methylated a-SiO2 (SiOCH model) with 2.8 Si-CH3 and 1.4 OH per nm², tricarbonyl(trimethylenemethane)ruthenium adsorbed on a full inhibitor layer of bis(dimethylamino)dimethylsilane (bound by SiMe2(NMe2)2 + H* → SiC4H12N* + C2H7N; 0.7 per nm²), 1.45 nm² surface unit cell, gas-phase pressure of 10 Pa by transition-state theory on optB88-vdW//r2SCAN+rVV10 (remark: not checked against measurements; one patch of a glass that a learned potential made; the slab may have a lower form; with estimated vibrations) -> log10(equilibrium coverage) of the molecularly adsorbed species at 250 °C, as a fraction of sites and with reactions neglected -6.8